| compound | symmetry | system | method | remark | surface energy [J/m²] | experimental value |
|---|---|---|---|---|---|---|
| WMoN | R3m | (11-20)-oriented surface, 4.3 Å thick film | DFT (PBEsol) | - | 3.10 | - |
| ordered AlP0.6As0.4 | Imm2 | (100)-oriented surface, 7.9 Å thick film | DFT (PBEsol) | - | 0.91 | - |
| IrPd2NiGe2 | P-4m2 | (001)-oriented surface, 6.4 Å thick film | r²SCAN+rVV10 | doubtful: it includes the strain energy of another functional's geometry | 1.62 | - |
| CoCuAl | P3m1 | (11-20)-oriented surface, 6.7 Å thick film | MACE-MPA-0 (machine-learned potential) | - | 1.50 | - |
| ordered Sn0.5Si1.5Ge3Pb | P31m | (10-10)-oriented surface, 6.2 Å thick film | DFT (PBEsol) | - | 0.57 | - |
| HfOTe | P3m1 | (11-20) surface, 5.3 Å film | optB88-vdW | doubtful: it includes the strain energy of another functional's geometry | 0.62 | - |
| hcp Co | - | (0001)-oriented surface, 11.9 Å thick film | DFT (PBEsol) | - | 2.52 | Co (β (HCP), P63/mmc): mean surface energy = 2.1 J/m² |
| PtNiSi2 | Pmc2_1 | (010)-oriented surface, 17.3 Å thick film | r²SCAN+SOC | doubtful: it includes the strain energy of another functional's geometry | 2.23 | - |